Simulation summary

[scalar-relativistic MP2] free pair of neutral cobalt and indium atoms, lowest electronic state found, relative to the separate atoms (remark: not checked against measurements): interatomic potential energy U(r) at r = 2.2 Å = -0.958 eV
[r2SCAN] BaRu4Sb12 [Im-3], r2SCAN structure: ballistic-limit conductance per cross-sectional area, current crossing the (001) plane = 0.124 ×10¹⁵ S/m², ballistic-limit conductance per cross-sectional area, current crossing the (110) plane = 0.129 ×10¹⁵ S/m², ballistic-limit conductance per cross-sectional area, current crossing the (111) plane = 0.133 ×10¹⁵ S/m²
[RPBE//rev-vdW-DF2] the reaction AlCpCl2* → AlCl2* + (Cp)* on Al-terminated RuAl(100) (remark: the saddle has no imaginary mode on a rigid slab; close to its periodic image, so may depend on the cell's size; the saddle is mainly another motion than the bond's breaking): activation barrier relative to the adsorbed reactant = 0.91 eV, ETS − E(gas-phase reactant) = -0.33 eV
[transition-state theory on optB88-vdW//r2SCAN+rVV10] clean W(110) surface, reaction Hf(NMe2)4 → Hf(NMe2)3* + NMe2* (Hf(NMe2)4 = tetrakis(dimethylamido)hafnium) at a full inhibitor layer of C6H6 (bound by C6H6 → C6H5* + ½ H2; 2.7 per nm²), 1.48 nm² cell, gas at 10 Pa (remark: not checked against measurements; from a constrained structure, not a true saddle; the inhibitors move aside, over an unknown barrier; with estimated vibrations): lg(k/s⁻¹) for the reaction starting from the adsorbed state, 250 °C = -19.9
[r2SCAN on r2SCAN+rVV10 geometries] clean Mo(110) surface, surface Mo atom (bonded to 10 Mo, and to Cl of the adsorbate; level with the adsorbate-free surface's top heavy atom; one of 4 alike) beside intact adsorbed HfCp2Cl2, coverage 0.89 per nm² (remark: at best metastable, as a reacted form is lower): initial-state Bader charge of Mo (no core hole) = 0.01 e, Bader charge of Mo with the core hole (hole charge included) = -0.41 e
[LDA] layered hexagonal (held flat) Al0.75Sc0.25N with Ti on 12.5% of the cation sites and compensating vacancies on 4.17% of the cation sites, stress-free, one quasi-random Al28Sc12Ti6N48 cell (remark: not checked against measurements): energy above the wurtzite phase = -1.9 meV per formula unit
[r2SCAN] indium zinc oxide (amorphous, 1 In per 2 Zn), Zn atom (bonded to 5 O and 1 H; to 5 O without the defect; 1.75 Å from the defect) at interstitial H (charge -1; as H on metal; nearest metals Zn at 1.7 Å, Zn at 1.7 Å, Zn at 1.8 Å, Zn at 2.8 Å and In at 3.2 Å) (remark: such values missed their lab check; a learned potential made the glass; it may ionize in a larger cell; usually not the lowest form at this charge): ⁶⁷Zn quadrupole coupling C_Q (eQV_zz/h) = 18.0 MHz, EFG asymmetry parameter η = 0.14
[HSE06 on r2SCAN+rVV10 geometries] anatase TiO2 with 2 Al for Ti and 1 O vacancy in 8 formula units, one quasi-random cell, stress-free (remark: the same calculation in r2SCAN+rVV10 missed its lab check; the anatase cell is partly reconstructed; these methods wrongly put other TiO2 phases below rutile): relative phase energy E − E(rutile) = -67.7 meV per formula unit